Formula	Symmetry	Theory	Average electron effective mass [m0]
Ca2OTe	P4/nmm, #129	r2SCAN	0.37